W2TiSiC4 in P3m1
functional: SCAN
formation energy from the elements: 0.20 eV per atom

Ti4Ge3O in Cmmm
functional: HSE
formation energy from the elements: -0.78 eV per atom

Mg5AgIn in P4/mmm
functional: MACE-MPA-0 (machine-learned potential)
formation energy from the elements: -0.10 eV per atom

SiC (silicon carbide) in P3m1
functional: MACE-MPA-0 (machine-learned potential)
formation energy from the elements: -0.28 eV per atom
measured: SiC (phase not stated): formation enthalpy -65.3 kJ/mol, or -0.338 eV/atom (298 K, marked uncertain)

Pd9SnPb2 in P-3m1
functional: r²SCAN
formation energy from the elements: -0.37 eV per atom

ScOF in Pmmn
functional: rev-vdW-DF2
formation energy from the elements: -3.90 eV per atom

Mn2SeTe in Cm
functional: r²SCAN
formation energy from the elements: -0.77 eV per atom

Ag2MgSiS2Se2 in C2
functional: HSE
remark: doubtful: it includes the strain energy of another functional's geometry
formation energy from the elements: -0.68 eV per atom

WNbSeTe3 in P3m1
functional: rev-vdW-DF2
formation energy from the elements: -0.32 eV per atom

Pb2SnHgTe4 in R-3m
functional: SevenNet-0 (machine-learned potential)
formation energy from the elements: -0.30 eV per atom

YPo in P63/mmc
functional: r²SCAN
formation energy from the elements: -1.13 eV per atom

ZnCdO4 in P21/c
functional: GGA-PBEsol
formation energy from the elements: -0.69 eV per atom

Ba2Au4GaGe3 in P-4m2
functional: MACE-MPA-0 (machine-learned potential)
formation energy from the elements: -0.53 eV per atom

BaIrPb in P4/nmm
functional: PET-MAD-S 1.6 (machine-learned potential)
formation energy from the elements: -0.31 eV per atom

Lu2Co3NiSi4 in Ibam, Ibam site ordering, fraction of unlike pairs = 50%
functional: r2SCAN+rVV10
remark: doubtful: it includes the strain energy of another functional's geometry
formation energy from the elements: -0.79 eV per atom

MgCo2Zn3Si2 in P3m1
functional: PET-OMat-S (machine-learned potential)
formation energy from the elements: -0.25 eV per atom

Ba2TiRuO6 in P4/mmm
functional: GGA-PBEsol
formation energy from the elements: -2.56 eV per atom

RbLiCrO4 in P63
functional: r²SCAN
formation energy from the elements: -2.16 eV per atom

CsTlMnCl4Br2 in I-4m2
functional: r²SCAN
formation energy from the elements: -1.42 eV per atom

Mn2Ir2Co2GaSi in P-4m2
functional: r²SCAN
formation energy from the elements: -0.51 eV per atom

Cd5SSeTe3 in R3m
functional: SCAN
remark: doubtful: it includes the strain energy of another functional's geometry
formation energy from the elements: -0.55 eV per atom

Ba2CaNAs in P4/mmm
functional: r²SCAN
formation energy from the elements: -1.01 eV per atom

Cu3Au-type PtNi3, ferromagnetically ordered
functional: vdW-DF-cx
remark: doubtful: it includes the strain energy of another functional's geometry
formation energy from the elements: -0.06 eV per atom

K2SnF6 in Fm-3m
functional: GGA-PBEsol
formation energy from the elements: -2.71 eV per atom

Mg2HfZrN4 in P2/m
functional: HSE
formation energy from the elements: -1.50 eV per atom

W2RuAg in P4/mmm
functional: GGA-PBEsol
formation energy from the elements: 0.41 eV per atom

CrCoNi6 in I4/mmm
functional: GGA-PBEsol
formation energy from the elements: 0.02 eV per atom

SnGeSe2 in Fd-3m
functional: r²SCAN
formation energy from the elements: -0.26 eV per atom

TiZr3Co4 in Pmmm
functional: r²SCAN
formation energy from the elements: -0.18 eV per atom

CaMgSb2 in I4/mmm
functional: optB88-vdW
remark: doubtful: it includes the strain energy of another functional's geometry
formation energy from the elements: -0.70 eV per atom

Bi3InS6 in R-3m, R-3m site ordering, fraction of unlike pairs = 0%
functional: rev-vdW-DF2
formation energy from the elements: -0.51 eV per atom

ScInN2 in Cm
functional: r²SCAN
formation energy from the elements: -1.05 eV per atom